Calculated properties

r2SCAN+rVV10 run on bare, unpassivated (110) GaAs, surface Ga atom (bonded to 3 As, and to Cl of the adsorbate; 0.2 Å below the adsorbate-free surface's top heavy atom) beside reacted SiHCl3 (split into Cl2HSi (on As) and Cl (on Ga)), surface coverage 0.74 nm⁻² (remark: other products may be lower) finished: distance from Ga to its nearest bonded As neighbour = 2.42 Å, d_max(Ga–As) = 2.56 Å, Ga(surface)-Cl(adsorbate) bond distance = 2.18 Å